Calculated properties

At the DFT (PBEsol) level, layer-doped Pca21 ZrO2 (Al cation fraction 12.5%, adjacent cation planes parallel to the ab plane filled in succession, charge compensated by vacancies on 3.12% of the O sublattice) (relaxed lattice, Zr28Al4O62 simulation cell) (remark: not checked against measurements; the polar phase is strongly distorted) shows an a-axis lattice constant of 5.235 angstrom, a lattice parameter b of 5.026 angstrom and a lattice constant c of 5.038 angstrom.
At the r2SCAN meta-GGA level, an O atom (bonded to 3 In and 1 Ga; 3.09 Å from the defect) (the higher in shift of 2 such) at an O vacancy holding one H (charge +1; as H on metal; the missing O was bonded to 2 In and 1 Ga; nearest metals Ga at 1.9 Å, In at 2.1 Å, In at 2.7 Å, In at 3.3 Å and In at 3.5 Å) in amorphous indium gallium oxide with an atomic In:Ga ratio of 2:1 (remark: not checked against measurements; a learned potential made the glass; without the cell's charged background, about 0.2 eV higher per unit of positive charge; with the core hole its sign may differ) shows an initial-state O 1s core-level binding energy shift relative to the O average in the defect-free film of 0.25 eV and an initial-state O 1s core-level shift (CLS) from the same atom's binding energy in the pristine structure of 0.03 eV.
According to PW6B95-D3(BJ)//ωB97X-D3(BJ), the gas-phase oxygen transfer Cu(hfac) + N2O → CuO(hfac) + N2 (hfac: hexafluoroacetylacetonate) (remark: the same calculation in ωB97M-V missed its lab check on transition metals' reaction enthalpies) has a ΔH of reaction at 298 K of -22.3 kJ/mol.
According to optB88-vdW//rev-vdW-DF2, NH2NH adsorbed on the Mo(110) surface with 2.3 preadsorbed EtCp ligands per nm² (supercell area of 1.75 nm²) (remark: the same calculation in rev-vdW-DF2 missed its lab check on clean surfaces) has an E_f (vs. NH3(g), H2(g)) of 0.32 eV.
At the HSE06 ΔSCF on r2SCAN+rVV10 geometries level, a surface Al atom (bonded to 3 N, and to N of the adsorbate; level with the adsorbate-free surface's top heavy atom; one of 2 alike) beside adsorbed HfCp(NMe2)3 (with a ligand detached from its metal) on bare AlN(10-10) (coverage 0.59 per nm²) (remark: its lab check passed, but had no case like this; partly dissociated, with a bond stretched by over 18%; at best metastable, as a reacted form is lower) shows a ΔEB(Al 2p3/2) relative to the substrate line of 0.56 eV.
According to PBEsol ΔSCF on r2SCAN+rVV10 geometries, a surface O atom (bonded to H and Hf, and to Si of the adsorbate; 0.2 Å above the adsorbate-free surface's top heavy atom) beside intact adsorbed SiMe2Cl2 on hydroxylated monoclinic HfO2 (-111) facet with 2.3 terminal OH and 2.3 μ-OH groups per nm² (surface coverage 0.76 nm⁻²) (remark: its lab check passed, but had no case like this; partly dissociated, with a bond stretched by over 18%; at best metastable, as a reacted form is lower) has an O 1s binding energy (referenced to the vacuum level of the adsorbate-free surface, calibrated to one measured line) of 537.93 eV and a ΔEB(O 1s) relative to the substrate line of 2.58 eV.
According to r2SCAN+rVV10, the etch step (*N)2(*NH)Si(NH2) + HF(g) + NH3(g) → (*N)2SiF(NH2)···*NH2 + NH3(g) (HF adding across the Si-N back bond (to *NH), with NH3 as the proton's relay) on non-crystalline Si3N4 with surface concentrations [NH2] = 4.3 nm⁻² and [NH] = 4.3 nm⁻² (at the Si initially bonded to N at 1.71, 1.71, 1.81 and 1.85 Å, 1.16 nm² cell) (remark: its edge-sharing tetrahedra may be unusually reactive; one patch of a glass that a learned potential made; one site of one small amorphous model; other bonds change too; the surface is metastable, as it has a lower form) has a ΔZPE of reaction (isolated reactants to isolated products) of 0.14 eV.
According to HISS, an O vacancy near the interface of amorphous Al2O3 on single-layer WSe2 (within a-Al2O3, 3.8 Å beyond interface 2, first shell of 3 Al) (remark: one site in one model; one charge is only metastable; not converged with the cell's size; a lower structure may be missing; the same calculation in HSE06 missed its lab check) has an E(+2/+1) − Ev, 1L-WSe2 of 2.32 eV.
At the HSE06 hybrid DFT level, a S atom occupying an O lattice site (SO) in monoclinic zirconia (charge +1, spin 1/2, on the O site with 3 Zr at a mean 2.09 Å, about C1 symmetry, nucleus: Zr with 6 O at 2.07 to 2.20 Å and 1 S at 2.47 Å, 2.47 Å from the atom with the most spin) (remark: this charge is never the stable one) shows a quadrupole interaction constant eQV_zz/h for zirconium-91 of 26.7 MHz, a η of 0.49, a Voronoi spin population of the atom of -0.001 electrons, a l = 0 projected spin population in the atom's PAW sphere of -0.001 electrons, a spin-up minus spin-down p occupation in the atom's PAW sphere of -0.001 electrons and a Nd↑ − Nd↓ in the atom's PAW sphere of -0.003 electrons.
According to G0W0 from r2SCAN + r2SCAN relaxation energies, an interstitial Pd atom (Pd_i) in bixbyite lanthanum oxide (remark: a lower state may be missing; less sure for a partly filled d or f shell; r2SCAN misplaces the host's 4f levels; an unsure finite-size correction; a charge may not be stable; the host's gap may be too narrow; not converged with the cell's size; not checked against measurements) has a (4+/3+) level relative to the valence band maximum of 1.04 eV.
At the collision-limit rate theory on PW6B95-D3(BJ)//ωB97X-D3(BJ) level, the gas-phase ligand exchange SnCl2 + SiH3N(CH3)2 → Sn(N(CH3)2)Cl + SiH3Cl (remark: not checked against measurements; no saddle was found, and the real rate may be far lower) shows a log10 of the upper-bound bimolecular rate constant in cm³/(molecule·s) at 100 °C (high-pressure limit) of -15.0, a log10 of the upper-bound bimolecular rate constant in cm³/(molecule·s) at 200 °C (high-pressure limit) of -14.0, a log10 of the upper-bound bimolecular rate constant in cm³/(molecule·s) at 300 °C (high-pressure limit) of -13.3 and a log10 of the upper-bound bimolecular rate constant in cm³/(molecule·s) at 400 °C (high-pressure limit) of -12.8.
According to transition-state theory on RPBE//r2SCAN+rVV10, the ligand transfer F* + AlCl(CH3)2 → Cl* + AlF(CH3)2, which hands Cl to a top Hf atom (originally bonded to 6 F) on HfF4(-111) (1.78 nm² cell) (remark: r2SCAN+rVV10 missed its lab check on barriers; a higher saddle may lie on the way; a lower path may exist) has a base-10 logarithm of the forward rate constant in s⁻¹ at 150 °C, with the adsorbed state as the initial state of 7.6.
At the r2SCAN meta-GGA level, an O vacancy holding one H in amorphous In-Hf oxide (In:Hf = 5:1) (charge 0, with H bonded to In at 1.91 Å, In at 2.11 Å, and 2.77 Å from the nearest O) (remark: a learned potential made the glass) shows a Bader charge on H of -0.45 e.
According to r2SCAN+rVV10//rev-vdW-DF2, the reaction Rh(EtCp)(CO)2* → Rh(cyclo[C(CHCH3)CHCHCHCH])(CO)2* + H* on Rh(111) precovered with 1.3 (EtCp) per nm² (supercell area of 1.57 nm²) (remark: the same calculation in rev-vdW-DF2 missed its lab check on clean surfaces' barriers; the slab's lower magnetic state isn't used; the clean surface's value is doubtful) has a ΔΔE_TS (covered − clean, each vs. gas phase) of -0.02 eV.
At the HSE06 ΔSCF on r2SCAN+rVV10 geometries level, a surface Zn atom (bonded to 4 O, and to Cl of the adsorbate; 1.0 Å below the adsorbate-free surface's top heavy atom) beside intact adsorbed BCl3 on hydroxyl-covered wurtzite-type ZnO(0001) bearing 5.6 bridge-bonded OH groups per square nanometer (surface coverage 0.92 nm⁻²) (remark: its lab check passed, but had no case like this; the slab has an unscreened polarization field; the slab's own field lowers the top's lines by roughly 0.2 eV against the substrate's; at best metastable, as a reacted form is lower; a bond of the surface opens) shows a ΔEB(Zn 2p3/2) relative to the substrate line of 0.08 eV.
At the HSE06 on r2SCAN geometries level, a Ga atom (bonded to 5 O; to 4 O without the defect; 2.84 Å from the defect) at interstitial H (charge -1; as a hydroxyl; nearest metals In at 2.6 Å, In at 2.6 Å, Ga at 2.7 Å, Ga at 2.8 Å and Ga at 3.0 Å) in amorphous multicomponent oxide with In, Ga and Zn cations in a mole ratio of 1:2:1 (remark: such values missed their lab check; a learned potential made the glass; metals trap two of the electrons, and in HSE06 such forms are almost never as stable as charge +1; includes a lasting rearrangement of the glass; the sign means little, as η is near 1) shows a C_Q(⁷¹Ga) of -25.2 MHz.
At the HSE06 hybrid DFT level, the N–H complex (N_O–H_i) in θ-alumina (C2/m, No. 12) (charge +1, spin 1/2, on the O site with 3 Al at a mean 1.79 Å, about C1 symmetry, nucleus: H with 1 O at 1.07 Å, part of the defect, 3.15 Å from the atom with the most spin) (remark: this charge is never the stable one) shows a ¹H isotropic hyperfine coupling constant of 0.10 MHz, an electron–nuclear dipolar coupling A_dip of ¹H (A∥ = A_iso + 2A_dip) of 2.18 MHz and a Voronoi spin population of the atom of 0.000 electrons.
According to rev-vdW-DF2, the band of the O-H stretch of weakly hydrogen-bonded OH bonded to Si (2 modes per cell) at the reacting site after the step Al-O-H* + HfCl4 → Al-O-HfCl3* + HCl (earlier: AlMe3 monomer binds at O-H and loses Me as CH4, then H2O replaces the grafted group's Me with OH, releasing CH4 (twice)) on Q³ α-cristobalite SiO2(101) surface (4.9 SiOH nm⁻²) (1.6 nm² surface cell) (remark: the product may have lower forms) has an avg. bond length (stretching bonds) of 0.977 angstrom.
According to r2SCAN on r2SCAN+rVV10 geometries, the adsorbed product of the step O-Ti(NMe2)3* + H2O → O-Ti(NMe2)2(OH)* + HNMe2 (earlier: Ti(NMe2)4 binds at O-H and loses NMe2 as HNMe2) on non-crystalline Ta2O5 carrying 4.7 OH per nm² of surface (surface coverage 0.79 nm⁻²) (remark: one small patch, and a learned potential made the glass; the surface is metastable, as it has a lower form; the product may have lower forms) has a vacuum-level shift upon adsorption (vs. the adsorbate-free surface) of -0.04 eV.
According to HISS, a Ga dangling bond (backed by three N) with Zn in place of the Ga near the interface of SiO2 on the polar faces of Al0.25Ga0.75N (0.6 Å into the Al0.25Ga0.75N from interface 1, the metal face, (0001), of Al0.25Ga0.75N against SiO2) (remark: one site in one model; a hybrid's energy for a metal is a doubtful reference; not checked against measurements) has a passivation reaction energy (negative if exothermic) exchanging atoms with hcp Zn and α-Ga (Fermi level at mid-gap of Al0.25Ga0.75N) of 0.48 eV.
At the r2SCAN ΔSCF on r2SCAN+rVV10 geometries level, an F atom (in CHF2; bonded to C; accepting an H bond from O; one of 2 alike) of reacted CF2 (turned into CHF2 (with H from the slab, on O)) on fully oxygen-covered TiN(111), with the O adatoms extending the N sublattice and a third of them carrying H (surface coverage 1.08 nm⁻²) (remark: not checked against measurements; an idealized termination; other products may be lower; the hole is probably overscreened in this small cell) shows a F 1s binding energy shift relative to F bonded to C in gas-phase CF2 (work function of the adsorbate-free surface added) of -4.00 eV and an electronic relaxation part of the work-function-corrected fluorine 1s XPS shift vs. F attached to C in CF2 vapour (Φ of the adsorbate-free surface added) of -2.20 eV.
At the PBEsol + Kubo-Greenwood level, Mo randomly substituted for Zr in zirconium nitride (Fm-3m, No. 225) (Zr-site fraction 24%, overall site fraction 12.0/100, no phonons, direction-averaged) shows a ρ0 of 201 μΩ cm and a ratio of residual resistivity ρ0 to defect content of 17 μΩ cm per % of sites.
According to r2SCAN+rVV10//rev-vdW-DF2, the surface reaction BH3_ads → BH2_ads + H_ads on Ru(0001) with 6.9 × 10¹⁴ cm⁻² of preadsorbed Cl (supercell area of 1.02 nm²) (remark: the same calculation in rev-vdW-DF2 missed its lab check on clean surfaces' barriers; the saddle has no imaginary mode on a rigid slab; any barrier to entering the layer is left out; the saddle is mainly another motion than the bond's breaking) has an energy of the activated complex relative to the reactant in the gas phase of -1.62 eV.
According to TASK, defect complex of an oxygen vacancy and an added nitrogen atom near the a-HfO2/a-InGaZn4O7 heterointerface (z = 0.9 Å into amorphous InGaZn4O7, with z = 0 at interface 2) (remark: one site in one model; a metastable level in HSE06; the glass itself may hold the carrier; the defect moves or rebonds away from this site; includes a wider rearrangement of the stack; the same calculation in HSE06 missed its lab check) has a (+4/+3) charge transition level above the a-InGaZn4O7 VBM of 1.40 eV.